dehydrated amorphous SiO2 with strained, exposed Si sites and 1.4 free OH/nm², surface Si atom (bonded to 4 O, and to N of the adsorbate; 1.5 Å below the adsorbate-free surface's top heavy atom) beside intact adsorbed SiMe3(NMe2), adsorbed at an areal density of 0.69/nm² / r²SCAN+rVV10 (remark: one small patch, and a learned potential made the glass; the surface is metastable, as it has a lower form) / length of the shortest silicon–oxygen bond: 1.71 angstrom / longest Si-O bond distance: 1.77 angstrom / d(Si–N_ads): 1.94 angstrom